First-principles data

When TaNbO3 (space group Cm) is calculated with PET-MAD-S 1.6 (machine-learned potential), the bulk elastic modulus is 190 GPa.

When LuHf2Zr (space group P-6m2) is calculated with DFT-PBEsol, the bulk elastic modulus is 91 GPa.

When CaPbMg4S6O24 (space group P-3) is calculated with SevenNet-l3i5 (machine-learned potential), the bulk elastic modulus is 43 GPa.

We ran PET-MAD-S 1.6 (machine-learned potential) on Sc3Al2N5 (space group C2/m) and found that its bulk elastic modulus is 212 GPa.